First-principles data

Within r²SCAN+rVV10, a W atom (in Cl4W; bonded to 4 Cl, and to 4 Cu of the surface) of the adsorbed product of the step WCl5 → WCl4* + Cl* on pristine Cu(111) (coverage 1.14 × 10¹⁴ cm⁻²) (remark: may be in another magnetic state; the product may have lower forms) is found to have a d_min(W–Cl) of 2.37 Å, a maximum bond distance r_max(W–Cl) of 2.41 Å, a shortest adsorbate–surface W–Cu distance of 2.31 Å, a longest W–Cu bond length to the surface of 3.21 Å and a height h above the top non-H atom of the adsorbate-free slab of 2.0 Å.